PdTe2 [P-3m1], Al substituting for Pd, 1 in 9 by AM05 -> density of states within about 0.4 eV of the Fermi energy 0.475 states/eV per atom
orthorhombic BaMgSi [Pnma, orthorhombic] by WC -> theoretical occupied-unoccupied gap 0.106 eV
Sr2HgAsSb [Cmc21] by MACE-MPA-0 (machine-learned potential) -> bulk modulus B0 34 GPa
trigonal Zr3IrRhAuZn3 [P3, trigonal] by MGGAC -> density of states within about 0.4 eV of the Fermi energy 0.594 states/eV per atom
CaPb2O2Cl2 [C2/m], sheet, 1 layer by vdW-DF2 -> electron band mass 0.47 m0
tetragonal dihafnium silicide [I4/mcm, tetragonal], Sc_Hf center, site fraction 1/16 by PET-OMAD-S (machine-learned potential) -> substitutional energy 0.2 eV
Zr3W3N4 [C2], neutral Zr-on-W antisite (site 2 of 2), 30-atom cell by r2SCAN -> density of states within about 0.4 eV of the Fermi energy 0.376 states/eV per atom
trigonal Zr3RuZn2 [P-3m1, trigonal], Au_Zn center, site fraction 1/12 by r2SCAN -> unit-cell parameter a 4.662 Å, c 5.780 Å, doped-site bond distance d_avg, averaged over the 14 nearest neighbours 3.085 Å, change in cell volume per atom 0.589 %